clean β-Ga₂O₃(010) surface, Cl atom (in BCl2; bonded to B, and to Ga of the surface) of reacted BCl3 (split into BCl2 (on Ga and O) and Cl (on Ga)), adsorption density 0.73 nm⁻² | r2SCAN+rVV10 (remark: the surface is metastable, as it has a lower form; other products may be lower) | bonded Cl–B distance 1.99 Å | interatomic distance of the Cl-Ga bond (adsorbate to substrate) 2.35 Å | vertical distance above the highest heavy atom of the adsorbate-free surface 1.7 Å
adsorbate-free Ta(110), Cl atom (in BCl2; bonded to B, and to 3 Ta of the surface) of the adsorbed product of the step BCl3 → BCl2* + Cl*, adsorption density 0.81 nm⁻² | r2SCAN+rVV10 (remark: the product may have lower forms) | bonded Cl–B distance 2.01 Å | minimum Cl–Ta bond distance to the substrate 2.51 Å | distance from Cl to the farthest surface Ta atom bonded to it 2.78 Å | vertical distance above the highest heavy atom of the adsorbate-free surface 2.0 Å